Simulation summary

diamond cubic Si in No. 227, S–Pt complex (S_Si–Pt_Si), charge -1, spin 1/2, about Cs symmetry, nucleus: S with 2 Si at 2.20 Å and 1 Pt at 2.40 Å, part of the defect, 2.4 Å from the atom with the most spin | HSE06 hybrid DFT (remark: this charge is never the stable one) | quadrupole coupling constant (QCC) eQV_zz/h for sulfur-33: 20.0 MHz | quadrupolar asymmetry parameter ηQ: 0.59 | atomic spin population (Voronoi partitioning): 0.019 electrons | integrated s spin density inside the atomic PAW sphere: -0.002 electrons | integrated p spin density inside the atomic PAW sphere: -0.008 electrons | Nd↑ − Nd↓ in the atom's PAW sphere: 0.007 electrons
β-Ga2O3 in No. 12, S–Fe complex (S_O–Fe_Ga), charge 0, spin 5/2, on the O site with 3 Ga at a mean 1.91 Å and the Ga site with 6 O at a mean 2.00 Å, about C1 symmetry, nucleus: S with 2 Ga at 2.18 to 2.28 Å and 1 Fe at 2.31 Å, part of the defect, 2.31 Å from the atom with the most spin | PBEsol on HSE06 geometries | quadrupole coupling constant (QCC) eQV_zz/h for sulfur-33: -7.90 MHz | atomic spin population (Voronoi partitioning): 0.167 electrons